Computed values

gaseous AsFCl2 (name: dichlorofluoroarsine) was studied in PBE0-D3(BJ)//ωB97X-D3(BJ), where its vertical ionization energy equals 11.09 eV.
Within B2GP-PLYP-D3(BJ)//ωB97X-D3(BJ), gaseous COI2 (name: diiodooxocarbon) is found to have a vertical ionization energy of 9.58 eV and an adiabatic ionization energy of 9.47 eV.
Within r2SCAN-D4//ωB97X-D3(BJ), gaseous AlCl2(NHMe) (name: dichloro(methylamido)aluminium) (remark: this method's mean absolute error is over its lab check's limit) is found to have a vertical ionization energy of 9.25 eV.
gaseous ScBr (name: scandium monobromide) was studied in CCSD(T)//ωB97X-D3(BJ) (remark: not checked against measurements; a ground state's spin is unsure), where its vertical ionization energy equals 6.54 eV, its adiabatic ionization energy equals 6.49 eV, its vertical electron affinity equals 1.34 eV and its adiabatic electron affinity equals 1.40 eV.
Within B2GP-PLYP-D3(BJ)//ωB97X-D3(BJ), gaseous W(OMe)4 (name: tetramethoxotungsten) (remark: not checked against measurements) is found to have a vertical ionization energy of 6.62 eV, an adiabatic ionization energy of 5.98 eV, an adiabatic electron affinity of 0.16 eV and an anion vertical detachment energy of 1.08 eV.
Within ωB97M-V//ωB97X-D3(BJ), gaseous BH(OtBu) (name: (tert-butoxo)hydridoboron) (remark: not checked against measurements) is found to have a vertical ionization energy of 7.33 eV, an adiabatic ionization energy of 5.63 eV, an adiabatic electron affinity of 0.08 eV and an anion vertical detachment energy of 0.41 eV.
Within PBE0-D3(BJ)//ωB97X-D3(BJ), gaseous La(SMe)3 (name: tris(methanethiolato)lanthanum) (remark: not checked against measurements) is found to have a vertical ionization energy of 8.06 eV, an adiabatic ionization energy of 7.51 eV, a vertical electron affinity of 0.85 eV, an adiabatic electron affinity of 0.93 eV and an anion vertical detachment energy of 1.01 eV.
Within PBE0-D3(BJ)//ωB97X-D3(BJ), gaseous MoBr5 (name: molybdenum pentabromide) (remark: not checked against measurements) is found to have a vertical ionization energy of 8.77 eV, a vertical electron affinity of 3.45 eV, an adiabatic electron affinity of 4.12 eV and an anion vertical detachment energy of 4.13 eV.
gaseous pyrrolidine was studied in PBE0-D3(BJ)//ωB97X-D3(BJ), where its vertical ionization energy equals 8.77 eV and its adiabatic ionization energy equals 7.69 eV.
gaseous SiCl3(NH3) (name: amminetrichlorosilicon) was studied in CCSD(T)//ωB97X-D3(BJ) (remark: not checked against measurements), where its vertical ionization energy equals 7.84 eV, its adiabatic ionization energy equals 5.21 eV, its vertical electron affinity equals 1.28 eV, its adiabatic electron affinity (the anion is in loosely held pieces) equals 2.91 eV and its anion vertical detachment energy (the anion is in loosely held pieces) equals 4.04 eV.
Within PBE0-D3(BJ)//ωB97X-D3(BJ), gaseous HfF4(AsH3) (name: (arsine)tetrafluorohafnium) (remark: not checked against measurements) is found to have a vertical ionization energy of 11.30 eV, an adiabatic ionization energy (the cation is in loosely held pieces) of 9.57 eV, an adiabatic electron affinity of 0.42 eV and an anion vertical detachment energy of 1.62 eV.
Within CCSD(T)//ωB97X-D3(BJ), gaseous Si(SiCl3)Cl (name: chloro(trichlorosilyl)silicon) is found to have a vertical ionization energy of 9.04 eV and an adiabatic ionization energy of 8.55 eV.
gaseous ZrHF3 (name: trifluorohydridozirconium) was studied in PBE0-D3(BJ)//ωB97X-D3(BJ) (remark: not checked against measurements), where its vertical ionization energy equals 11.57 eV, its adiabatic ionization energy equals 10.60 eV, its adiabatic electron affinity equals 0.54 eV and its anion vertical detachment energy equals 1.51 eV.
gaseous Co(allyl)(CO) (name: (allyl)(carbonyl)cobalt) was studied in B2GP-PLYP-D3(BJ)//ωB97X-D3(BJ) (remark: not checked against measurements), where its vertical ionization energy equals 7.22 eV and its adiabatic ionization energy equals 7.09 eV.
gaseous ZrCl(OMe)2 (name: chlorodimethoxozirconium) was studied in CCSD(T)//ωB97X-D3(BJ) (remark: not checked against measurements), where its vertical ionization energy equals 6.70 eV, its adiabatic ionization energy equals 6.49 eV, its vertical electron affinity equals 0.61 eV, its adiabatic electron affinity equals 0.68 eV and its anion vertical detachment energy equals 0.70 eV.
Within PBE0-D3(BJ)//ωB97X-D3(BJ), gaseous SiEtCl (name: chloro(ethyl)silicon) (remark: not checked against measurements) is found to have a vertical ionization energy of 8.60 eV, an adiabatic ionization energy of 8.19 eV, a vertical electron affinity of 0.80 eV and an anion vertical detachment energy of 1.17 eV.
gaseous TeCl3 (name: tellurium trichloride) was studied in CCSD(T)//ωB97X-D3(BJ) (remark: not checked against measurements), where its vertical ionization energy equals 9.15 eV, its adiabatic ionization energy equals 7.71 eV, its vertical electron affinity equals 3.01 eV and its anion vertical detachment energy equals 3.95 eV.
Within r2SCAN-D4//ωB97X-D3(BJ), gaseous RhBr(CO) (name: bromo(carbonyl)rhodium) (remark: not checked against measurements) is found to have a vertical ionization energy of 9.20 eV, a vertical electron affinity of 2.63 eV, an adiabatic electron affinity of 2.85 eV and an anion vertical detachment energy of 2.93 eV.
Within B2GP-PLYP-D3(BJ)//ωB97X-D3(BJ), gaseous AlF(NH2)2 (name: diamidofluoroaluminium) is found to have a vertical ionization energy of 9.74 eV.
Within r2SCAN-D4//ωB97X-D3(BJ), gaseous MoCl(OEt) (name: chloro(ethoxo)molybdenum) (remark: not checked against measurements) is found to have a vertical ionization energy of 7.66 eV, an adiabatic ionization energy of 7.19 eV, a vertical electron affinity of 0.58 eV, an adiabatic electron affinity of 1.41 eV and an anion vertical detachment energy of 1.94 eV.
Within PBE0-D3(BJ)//ωB97X-D3(BJ), gaseous WOBr2 (name: dibromooxotungsten) (remark: not checked against measurements; a ground state's spin is unsure) is found to have a vertical ionization energy of 8.73 eV, an adiabatic ionization energy of 8.49 eV, a vertical electron affinity of 1.83 eV and an adiabatic electron affinity of 1.88 eV.
gaseous InMe(iBu) (name: isobutyl(methyl)indium) was studied in PBE0-D3(BJ)//ωB97X-D3(BJ) (remark: not checked against measurements), where its vertical ionization energy equals 6.49 eV, its adiabatic ionization energy equals 5.53 eV, its vertical electron affinity equals 0.67 eV, its adiabatic electron affinity equals 1.22 eV and its anion vertical detachment energy equals 1.45 eV.
gaseous HfClBr2 (name: dibromochlorohafnium) was studied in CCSD(T)//ωB97X-D3(BJ) (remark: not checked against measurements), where its vertical ionization energy equals 7.84 eV, its adiabatic ionization energy equals 7.66 eV, its vertical electron affinity equals 1.42 eV, its adiabatic electron affinity equals 1.48 eV and its anion vertical detachment energy equals 1.56 eV.
gaseous Si(iBu)Cl3 (name: trichloro(isobutyl)silane) was studied in r2SCAN-D4//ωB97X-D3(BJ) (remark: not checked against measurements), where its vertical ionization energy equals 10.16 eV, its adiabatic ionization energy equals 9.52 eV and its anion vertical detachment energy equals 2.55 eV.
Within PBE0-D3(BJ)//ωB97X-D3(BJ), gaseous AuCl(N2) (name: chloro(dinitrogen)gold) (remark: not checked against measurements) is found to have a vertical ionization energy of 10.09 eV, an adiabatic ionization energy of 10.09 eV, a vertical electron affinity of 0.31 eV, an adiabatic electron affinity (the anion is in loosely held pieces) of 0.90 eV and an anion vertical detachment energy (the anion is in loosely held pieces) of 2.39 eV.
Within PBE0-D3(BJ)//ωB97X-D3(BJ), gaseous IrO2Cl2 (name: dichlorodioxoiridium) (remark: not checked against measurements; the double hybrid and the other functionals disagree) is found to have a vertical ionization energy of 10.10 eV and an anion vertical detachment energy of 5.04 eV.
gaseous GaH(OEt) (name: ethoxohydridogallium) was studied in ωB97M-V//ωB97X-D3(BJ) (remark: not checked against measurements), where its vertical ionization energy equals 8.01 eV, its adiabatic ionization energy equals 6.88 eV, its vertical electron affinity equals 1.05 eV, its adiabatic electron affinity equals 1.58 eV and its anion vertical detachment energy equals 1.98 eV.
Within r2SCAN-D4//ωB97X-D3(BJ), gaseous Hf(OH)2 (name: dihydroxohafnium) (remark: not checked against measurements) is found to have a vertical ionization energy of 6.65 eV, an adiabatic ionization energy of 6.10 eV, an adiabatic electron affinity of 0.48 eV and an anion vertical detachment energy of 0.76 eV.
gaseous SnClI2 (name: chlorodiiodotin) was studied in r2SCAN-D4//ωB97X-D3(BJ) (remark: not checked against measurements), where its vertical ionization energy equals 8.56 eV, its adiabatic ionization energy equals 8.05 eV and its adiabatic electron affinity equals 3.83 eV.
Within B2GP-PLYP-D3(BJ)//ωB97X-D3(BJ), gaseous RuO2I2 (name: diiododioxoruthenium) (remark: not checked against measurements; the double hybrid and the other functionals disagree; spin-contaminated) is found to have a vertical ionization energy of 10.21 eV.
gaseous Zr(allyl)Cl3 (name: (allyl)trichlorozirconium) was studied in PBE0-D3(BJ)//ωB97X-D3(BJ) (remark: not checked against measurements), where its vertical ionization energy equals 8.97 eV, its adiabatic ionization energy equals 8.37 eV, its vertical electron affinity equals 1.06 eV, its adiabatic electron affinity equals 1.64 eV and its anion vertical detachment energy equals 2.10 eV.
Within B2GP-PLYP-D3(BJ)//ωB97X-D3(BJ), gaseous CoCl2(NHMe2) (name: dichloro(dimethylamine)cobalt) (remark: not checked against measurements) is found to have a vertical ionization energy of 9.34 eV, an adiabatic ionization energy of 9.01 eV, a vertical electron affinity of 1.51 eV, an adiabatic electron affinity (the anion is in loosely held pieces) of 1.68 eV and an anion vertical detachment energy (the anion is in loosely held pieces) of 3.12 eV.